DFT results

We ran mBEEF on tetragonal CaAl2Te4 (space group P-42m, no. 111) (remark: doubtful) and found that its mh* (harmonic average over directions) is 0.964 m0. We ran LDA on monoclinic CsRbAg6Te4 (space group C2/m, no. 12) (-0.8% uniaxial strain parallel to [001]) (remark: doubtful: the result may have an error that comes from the set-up or the analysis) and found that its mh* (harmonic average over directions) is 0.570 m0.